Computed values

ordered Sn₀.₅Ge₀.₂Si₀.₃ (#44) was studied in r2SCAN, where its lattice constant a equals 4.253 angstrom, its lattice parameter b equals 4.276 angstrom, its length of lattice vector c equals 30.47 angstrom, its density equals 4.934 g/cm^3 and its mean nearest-neighbour (NN) spacing equals 2.581 angstrom.
Within r2SCAN, C₂Ge₂Si₃ (#160) (at 4 GPa) is found to have a lattice constant a of 3.396 angstrom, a length of lattice vector c of 60.95 angstrom, a density of 4.149 g/cm^3, a mean nearest-neighbour (NN) spacing of 2.030 angstrom, a shortest Si nearest-neighbour distance of 1.873 angstrom and a d_max from Si to its first coordination shell of 2.369 angstrom.
MgCdZn4Te6 (Pmm2) was studied in r2SCAN, where its lattice constant a equals 4.403 angstrom, its lattice parameter b equals 4.404 angstrom, its length of lattice vector c equals 18.86 angstrom, its density equals 5.285 g/cm^3 and its mean nearest-neighbour (NN) spacing equals 2.683 angstrom.
Within HSE06, HfO₇Si₂V (#5) (at 4.5 GPa) is found to have a lattice constant a of 6.476 angstrom, a lattice parameter b of 8.422 angstrom, a length of lattice vector c of 4.678 angstrom, a density of 5.289 g/cm^3, a mean nearest-neighbour (NN) spacing of 1.698 angstrom and a shortest Si nearest-neighbour distance of 1.595 angstrom.
AgCl₇Cs₂ (#139) (+2.4% uniaxial strain along [001]) was studied in r2SCAN, where its lattice constant a equals 7.683 angstrom, its length of lattice vector c equals 10.79 angstrom, its density equals 3.241 g/cm^3, its mean nearest-neighbour (NN) spacing equals 2.621 angstrom, its shortest Cl nearest-neighbour distance equals 2.301 angstrom and its d_max from Cl to its first coordination shell equals 2.323 angstrom.
Al₂Co₃V (#123) (-1.2% uniaxial strain along [001]) was studied in PBEsol, where its lattice constant a equals 2.835 angstrom, its length of lattice vector c equals 8.518 angstrom, its density equals 6.834 g/cm^3, its mean nearest-neighbour (NN) spacing equals 2.440 angstrom, its shortest Co nearest-neighbour distance equals 2.433 angstrom and its d_max from Co to its first coordination shell equals 2.879 angstrom.
GeIrMnMo (#44) was studied in r2SCAN (remark: doubtful), where its lattice constant a equals 4.298 angstrom, its lattice parameter b equals 4.299 angstrom, its length of lattice vector c equals 6.080 angstrom, its density equals 12.29 g/cm^3, its mean nearest-neighbour (NN) spacing equals 2.632 angstrom and its average distance between Ge and its 8 nearest neighbours equals 2.633 angstrom.
Within r2SCAN, TaWN2 (Pmn21) is found to have a lattice constant a of 3.082 angstrom, a lattice parameter b of 5.164 angstrom, a length of lattice vector c of 6.200 angstrom, a density of 13.22 g/cm^3 and a mean nearest-neighbour (NN) spacing of 1.974 angstrom.
Within r2SCAN, YRhTe (F-43m) (-1.6% biaxial strain in the (111) plane) is found to have a lattice constant a of 6.468 angstrom, a density of 7.847 g/cm^3, a mean nearest-neighbour (NN) spacing of 2.785 angstrom, a shortest Te nearest-neighbour distance of 2.784 angstrom, a d_max from Te to its first coordination shell of 2.850 angstrom and a lattice strain Δd/d0 of the (111) planes of 1.508 %.
Within r2SCAN, Al₄MgY (#164) is found to have a lattice constant a of 5.519 angstrom, a length of lattice vector c of 8.749 angstrom, a density of 3.182 g/cm^3 and a mean nearest-neighbour (NN) spacing of 2.845 angstrom. As measured, Al4MgY (MgZn2 type, P63/mmc) has a density of 3.48 g/cm³ (X-ray density, X-ray diffraction).
Within r2SCAN, sperrylite (platinum diarsenide) is found to have a lattice constant a of 6.009 angstrom, a density of 10.56 g/cm^3, a mean nearest-neighbour (NN) spacing of 2.447 angstrom and an average distance between Pt and its 6 nearest neighbours of 2.509 angstrom. In experiments on it, a = 5.966 Å (pyrite) and the density is 10.58 g/cm³ (sperrylite, 298 K).
Within r2SCAN, Ga₂GeN₄Zn (#121) is found to have a lattice constant a of 4.531 angstrom, a length of lattice vector c of 8.880 angstrom, a density of 6.075 g/cm^3, a mean nearest-neighbour (NN) spacing of 1.909 angstrom, a shortest N nearest-neighbour distance of 1.867 angstrom and a d_max from N to its first coordination shell of 2.035 angstrom.